With r2SCAN, we obtain for AlAu$_2$Pd$_3$ (No. 12) a density of states N(E) averaged over approximately E$_F$ ± 0.4 eV of 0.274 states/eV per atom.

Calculations on a (100)-oriented surface of FeMnSi$_2$ (No. 4) (4.4 Å slab) with r2SCAN (remark: doubtful) yield a work function of 4.30 eV.

With PBEsol, we obtain for a neutral Si self-interstitial (Si$_{\mathrm{i}}$) in ordered Ge$_{0.125}$Si$_{0.875}$ (No. 31) (simulation box of 32 atoms) a theoretical energy separation between the highest filled and lowest empty states of 0.000 eV.

With rVV10, we obtain for a neutral Te self-interstitial (Te$_{\mathrm{i}}$) in iron germanium telluride (No. 194) (supercell size: 36 atoms, reference: pure elements) an energy of formation of 1.78 eV.

Calculations on a neutral H interstitial defect (H$_{\mathrm{i}}$) in Ca$_2$Mg$_5$Y (No. 139) (supercell size: 32 atoms, reference: pure elements) with HSE06 (remark: doubtful: it includes the strain energy of another functional's geometry) yield an energy of formation of -0.51 eV.

With PBEsol, we obtain for a neutral Ga-site vacancy (VGa) in GaIr$_2$ (No. 10) (Ga-rich environment, 24 atoms per supercell) an energy of formation of 2.61 eV.

With MGGAC, we obtain for a vanadium dopant on a Si site (site 1 of 3) in C$_5$GeSi$_5$Sn (No. 143) (1/15 substitution) a total spin moment per cell of 0.995 Bohr magnetons and a maximum spin magnetic moment on a single atom of 1.036 Bohr magnetons.

Calculations on S substituting for Se in Ga2Se2Te (I41md) (1 in 12) with HSE06 (remark: doubtful: it includes the strain energy of another functional's geometry) yield an energy of substitution of -0.10 eV.

With rVV10, we obtain for a Pd dopant on a Se site (PdSe) (site 3 of 3) in hafnium triselenide (No. 11) (1/24 substitution) an energy of substitution of 1.93 eV.

With HISS, we obtain for a (110)-oriented surface of GaO$_4$Rh (No. 109) (11.2 Å slab) (remark: doubtful) a conduction band minimum below the vacuum level of 8.51 eV.

With HSE06, we obtain for a Cr dopant on a Mo site (CrMo) in molybdenum mononitride (No. 156) (1/18 substitution) (remark: doubtful: it includes the strain energy of another functional's geometry) an energy of substitution of -0.61 eV.

With BEEF-vdW, we obtain for a neutral Rh-site vacancy (VRh) (5-fold site) in Ca$_2$PtRh$_3$Sn$_4$ (No. 115) (simulation box of 30 atoms) a density of states N(E) averaged over approximately E$_F$ ± 0.4 eV of 0.565 states/eV per atom.

Calculations on a Hf dopant on a Nb site (HfNb) in Ir$_3$NbY$_2$ (No. 194) (1/6 substitution) with r²SCAN+SOC yield a density of states N(E) averaged over approximately E$_F$ ± 0.4 eV of 0.620 states/eV per atom.

Calculations on Fe$_2$Pd$_3$Pt$_3$ (No. 69) with r2SCAN (remark: not the ground state) yield a V/N of 14.5 Å^3/atom.

Calculations on a (10$\bar{1}$0)-oriented surface of Cl$_6$GeMnTl$_2$ (No. 148) (8.3 Å slab) with LDA (remark: not the ground state) yield a conduction band minimum below the vacuum level of 3.63 eV.

Calculations on corundum-type V2O3 (R-3c) with PBEsol yield a density of states N(E) averaged over approximately E$_F$ ± 0.4 eV of 0.513 states/eV per atom, a spin polarization near the Fermi level of 22.97 % and a maximum spin magnetic moment on a single atom of 0.870 Bohr magnetons. In experiments on it, the ordered moment is 1.2 μB (for V).

Calculations on BiCuIn$_6$ (No. 123) with HSE06 yield a V/N of 25.4 Å^3/atom.

With MACE-MPA-0 (machine-learned potential), we obtain for AlCuHfRh (No. 216) a shear modulus (VRH average) of 32.59 GPa, a Young's modulus (Voigt–Reuss–Hill average) of 91.30 GPa, an elastic stiffness coefficient c$_{11}$ of 169.4 GPa, an elastic stiffness coefficient c$_{12}$ of 145.8 GPa, an elastic stiffness coefficient c$_{44}$ of 62.42 GPa and a ν$_H$ of 0.401.

With PBEsol, we obtain for a (001)-oriented surface of AsHf (No. 63) (4.4 Å slab) an ionization potential (IP) of 4.27 eV.

With r2SCAN, we obtain for an O dopant on a C site (O$_{\mathrm{C}}$) in Au$_2$CNV$_4$ (No. 164) (1/4 substitution) an energy of substitution of -1.89 eV.

Calculations on the (010) surface of CsSnF2Br (Cm) (10.7 Å film) with BEEF-vdW (remark: doubtful: it includes the strain energy of another functional's geometry) yield an E$_{surf}$ of 0.15 J m⁻².

With r2SCAN, we obtain for Ir2Ni4GaSi (P-4m2) a length of lattice vector a of 3.778 angstrom and a c-axis lattice parameter of 6.743 angstrom.

Calculations on a neutral Ru-site vacancy (VRu) in CHfRu$_3$ (No. 221) (supercell size: 40 atoms, reference: pure elements) with r2SCAN yield an energy of formation of 1.86 eV.

Calculations on CuLi$_5$Zn (No. 5) with r²SCAN+D3(BJ) yield a V/N of 14.5 Å^3/atom.

Calculations on an As dopant on a Se site (AsSe) in NpOSe (No. 129) (1/8 substitution) with MS-PBEl yield a total spin moment per cell of 23.06 Bohr magnetons and a maximum spin magnetic moment on a single atom of 3.117 Bohr magnetons.

Calculations on a (001)-oriented surface of Cs$_3$FH$_2$ (No. 71) (6.5 Å slab) with HSE06 yield an ionization potential (IP) of 3.42 eV.

Calculations on an Ag dopant on a Ni site (AgNi) (14-fold site) in Al$_4$Ni$_5$Sc (No. 123) (1/20 substitution) with TM (remark: doubtful: it includes the strain energy of another functional's geometry) yield an energy of substitution of 1.62 eV.

Calculations on a (11$\bar{2}$0)-oriented surface of AgPt$_3$ (No. 166) (5.5 Å slab) with r2SCAN yield a mean nearest-neighbour distance of 2.653 angstrom, a separation of the film's two opposite outermost atomic planes of 4.340 angstrom and a separation of the closest pair of atoms of 2.529 angstrom.

Calculations on La substituting for Ti (14-fold site) in Ti (P6/mmm) (11.1% La) with mBEEF yield a density of states N(E) averaged over approximately E$_F$ ± 0.4 eV of 1.264 states/eV per atom.

Calculations on a neutral Co-site vacancy (VCo) in Co$_2$Hf$_3$Zn$_3$ (No. 157) (simulation box of 24 atoms) with HSE06 yield a density of states N(E) averaged over approximately E$_F$ ± 0.4 eV of 0.492 states/eV per atom.

Calculations on a neutral Se vacancy defect (v_{Se}) (site 1 of 2) in a sheet of Bi1 H1 O6 Se2 (simulation box of 30 atoms) with HSE06 yield a theoretical largest energy gap near the Fermi level of 3.257 eV, a theoretical energy separation between the highest filled and lowest empty states of 3.257 eV, a total spin moment per cell of 2 Bohr magnetons and a maximum spin magnetic moment on a single atom of 0.645 Bohr magnetons.

With PBEsol, we obtain for the (110) surface of MgYPdAg (F-43m) (7.2 Å film) an E$_{surf}$ of 1.06 J m⁻².